Computed values

Q: What does r²SCAN+U+rVV10 give for monoclinic Mn$_5$CoO$_{12}$ in C2/m (at 300 kelvin)?
A: The cutoff frequency for 50% of the phonon heat transport is 156 cm^-1 and the cutoff frequency for 90% of the phonon heat transport is 308 cm^-1.

Task: estimate the r²SCAN+rVV10 result for rhombohedral Y$_2$CBr$_2$ in R$\bar{3}$m (at 600 kelvin).
Answer: cutoff frequency for 50% of the phonon heat transport 61 cm^-1 and cutoff frequency for 90% of the phonon heat transport 164 cm^-1

Q: What does DFT-r2SCAN give for Ba2Gd(BO3)2Cl in P21/m (at 300 K)?
A: The cutoff frequency for 50% of the phonon heat transport is 40 cm^-1 and the cutoff frequency for 90% of the phonon heat transport is 207 cm^-1.

Task: estimate the r²SCAN+U result for monoclinic Mn$_3$Cd$_2$O$_8$ in C2/m (at 300 kelvin).
Answer: cutoff frequency for 50% of the phonon heat transport 64 cm^-1 and cutoff frequency for 90% of the phonon heat transport 243 cm^-1

Q: What does DFT-r2SCAN give for tetragonal TaCu$_2$AgS$_4$ in P$\bar{4}$2m (at 300 kelvin)?
A: The cutoff frequency for 50% of the phonon heat transport is 25 cm^-1 and the cutoff frequency for 90% of the phonon heat transport is 68 cm^-1.

Task: estimate the DFT-r2SCAN result for ilmenite sodium bismuthate (at 600 kelvin).
Answer: cutoff frequency for 50% of the phonon heat transport 52 cm^-1 and cutoff frequency for 90% of the phonon heat transport 164 cm^-1

Q: What does r²SCAN+rVV10 give for monoclinic Mg$_2$Sr$_2$Sb$_3$ in C2/m (at 600 kelvin)?
A: The cutoff frequency for 50% of the phonon heat transport is 44 cm^-1 and the cutoff frequency for 90% of the phonon heat transport is 90 cm^-1.

Q: What does r²SCAN+rVV10 give for o'-phosphorus pentoxide (at 300 kelvin)?
A: The cutoff frequency for 50% of the phonon heat transport is 94 cm^-1 and the cutoff frequency for 90% of the phonon heat transport is 385 cm^-1.

Q: What does DFT-r2SCAN give for monoclinic strontium metaniobate (SrNb$_2$O$_6$) in C2/m (at 300 kelvin)?
A: The cutoff frequency for 50% of the phonon heat transport is 63 cm^-1 and the cutoff frequency for 90% of the phonon heat transport is 319 cm^-1.

Task: estimate the DFT-r2SCAN result for ReGaSi in P4/nmm (at 600 K).
Answer: cutoff frequency for 50% of the phonon heat transport 104 cm^-1 and cutoff frequency for 90% of the phonon heat transport 195 cm^-1

Task: estimate the DFT-r2SCAN result for tetragonal SnGeO$_4$ in I4$_1$md (at 600 kelvin).
Answer: cutoff frequency for 50% of the phonon heat transport 91 cm^-1 and cutoff frequency for 90% of the phonon heat transport 272 cm^-1

Q: What does DFT-r2SCAN give for C14 Laves phase Co$_2$Ta (at 600 kelvin)?
A: The cutoff frequency for 50% of the phonon heat transport is 65 cm^-1 and the cutoff frequency for 90% of the phonon heat transport is 219 cm^-1.

Q: What does DFT-r2SCAN give for tetragonal SnBeCu$_2$Se$_4$ in I$\bar{4}$ (at 600 kelvin)?
A: The cutoff frequency for 50% of the phonon heat transport is 34 cm^-1 and the cutoff frequency for 90% of the phonon heat transport is 60 cm^-1.

Q: What does DFT-r2SCAN give for triclinic calcium pyroniobate (Ca$_2$Nb$_2$O$_7$) in P$\bar{1}$ (at 600 kelvin)?
A: The cutoff frequency for 50% of the phonon heat transport is 53 cm^-1 and the cutoff frequency for 90% of the phonon heat transport is 384 cm^-1.

Task: estimate the DFT-r2SCAN result for hexagonal TiBaSi$_3$O$_9$ in P$\bar{6}$c2 (at 600 kelvin).
Answer: cutoff frequency for 50% of the phonon heat transport 86 cm^-1 and cutoff frequency for 90% of the phonon heat transport 397 cm^-1

Q: What does r²SCAN+U give for trigonal NbFe$_3$Ba$_3$Si$_2$O$_{14}$ in P321 (at 600 kelvin)?
A: The cutoff frequency for 50% of the phonon heat transport is 45 cm^-1 and the cutoff frequency for 90% of the phonon heat transport is 255 cm^-1.

Task: estimate the r²SCAN+U result for rhombohedral Ni$_2$BiYO$_6$ in R3 (at 300 kelvin).
Answer: cutoff frequency for 50% of the phonon heat transport 56 cm^-1 and cutoff frequency for 90% of the phonon heat transport 110 cm^-1

Q: What does DFT-r2SCAN give for orthorhombic lanthanum yttrium sulfide (LaYS$_3$) in Pnma (at 600 kelvin)?
A: The cutoff frequency for 50% of the phonon heat transport is 54 cm^-1 and the cutoff frequency for 90% of the phonon heat transport is 144 cm^-1.

Task: estimate the DFT-r2SCAN result for gold chromium sulfide (AuCrS2) in R-3m (at 300 kelvin).
Answer: cutoff frequency for 50% of the phonon heat transport 60 cm^-1 and cutoff frequency for 90% of the phonon heat transport 175 cm^-1

Q: What does DFT-r2SCAN give for Ti2GaN in P63/mmc (at 600 K)?
A: The cutoff frequency for 50% of the phonon heat transport is 104 cm^-1 and the cutoff frequency for 90% of the phonon heat transport is 255 cm^-1.

Task: estimate the r²SCAN+U result for monoclinic FePO$_4$·H$_2$O in C2/c (at 300 kelvin).
Answer: cutoff frequency for 50% of the phonon heat transport 78 cm^-1 and cutoff frequency for 90% of the phonon heat transport 207 cm^-1

Task: estimate the DFT-r2SCAN result for tetragonal CuAgPS$_4$ in I$\bar{4}$ (at 300 kelvin).
Answer: cutoff frequency for 50% of the phonon heat transport 27 cm^-1 and cutoff frequency for 90% of the phonon heat transport 78 cm^-1

Q: What does r²SCAN+rVV10 give for Bi2Ge2Te5 in R3m (at 300 K)?
A: The cutoff frequency for 50% of the phonon heat transport is 35 cm^-1 and the cutoff frequency for 90% of the phonon heat transport is 79 cm^-1.

Q: What does DFT-r2SCAN give for Cu4TiS4 in I-42m (at 600 K)?
A: The cutoff frequency for 50% of the phonon heat transport is 40 cm^-1 and the cutoff frequency for 90% of the phonon heat transport is 70 cm^-1.